First-principles data

Ge4ScBi3Te10 (No. 6) (+0.75% biaxial strain parallel to (001)) was studied in r²SCAN (remark: doubtful), where its energy relative to the unstrained structure equals 0.975 meV/atom.
Within PET-OMAD-S (machine-learned potential), Pt2LaB (No. 180) (+4.5% biaxial strain parallel to (0001), zero out-of-plane strain) is found to have an energy relative to the unstrained structure of 62.13 meV/atom and a mean in-plane stress σ∥ (positive = tensile) of 11.18 GPa.
Within SevenNet-0 (machine-learned potential), SnC (P63mc) (+1% biaxial strain in the (0001) plane) is found to have an energy relative to the unstrained structure of 3.353 meV/atom and a mean in-plane stress σ∥ (positive = tensile) of 3.225 GPa.
PtTi2Ba4O10 (No. 64) (+1% [010] uniaxial strain) was studied in PET-MAD-S 1.6 (machine-learned potential), where its energy relative to the unstrained structure equals 0.546 meV/atom and its longitudinal stress in uniaxial tension (+) or compression (−) equals 1.163 GPa.